Simulation summary

1. BAs (F-43m) with C on 3.12% of the B sites (1.1×10²¹ cm⁻³), periodic array of neutral dopants, at the undoped r2SCAN lattice, no spin-orbit coupling: LAK on r²SCAN geometries (remark: not checked against measurements; one dopant per cell can't show mixed charge states) number of free electrons per dopant 1
2. MgZnO2 (Pmc21) with Ce on 12.5% of the Zn sites (2.6×10²¹ cm⁻³), ordered alloy, periodic array of neutral dopants, at the undoped r2SCAN lattice, no spin-orbit coupling: DFT-r2SCAN (remark: not checked against measurements; one dopant per cell can't show mixed charge states; dopant states pin the Fermi level, so the carrier count is an estimate) number of free electrons per dopant 0.75
3. GaP (F-43m) with Se on 6.25% of the P sites (1.5×10²¹ cm⁻³), periodic array of neutral dopants, at the undoped r2SCAN lattice, no spin-orbit coupling: TASK on r²SCAN geometries (remark: not checked against measurements) number of free electrons per dopant 1
4. MgZnO2 (Pmc21) with 12.5% of the Mg sites occupied by Nb (2.6×10²¹ cm⁻³), neutral dopants arranged periodically in an ordered alloy, fixed undoped r2SCAN cell, without spin-orbit interaction: DFT-r2SCAN (remark: not checked against measurements; one dopant per cell can't show mixed charge states) number of free electrons per dopant 1